Computed values

[DFT (r2SCAN)] NiPS [P21/c]: EFG tensor eigenvalue Vzz for Ni = -2.64 ×10²¹ V/m², ηQ(Ni) = 0.25, absolute value of the nuclear quadrupole coupling constant of nickel = 10.3 MHz, maximum nickel nuclear quadrupole resonance (NQR) frequency = 5.22 MHz, EFG tensor eigenvalue Vzz for P = 5.96 ×10²¹ V/m², ηQ(P) = 0.79
[DFT (r2SCAN)] YZn11Ga [C2/m]: optical dielectric constant (real part, 633 nm) = -4.3, imaginary part of the dielectric function at 633 nm = 46
[DFT (r2SCAN)] barium manganese ruthenium arsenide (BaMnRuAs2) [I-4m2]: EFG tensor eigenvalue Vzz for As = 3.19 ×10²¹ V/m², ηQ(As) = 0.46, absolute value of the nuclear quadrupole coupling constant of arsenic = 24.0 MHz, maximum arsenic nuclear quadrupole resonance (NQR) frequency = 12.4 MHz
[hybrid DFT (HSE06)] Li4Ga3Si3O12Cl [P-43n]: theoretical smallest direct gap = 6.25 eV, theoretical Eg^SOC = 6.24 eV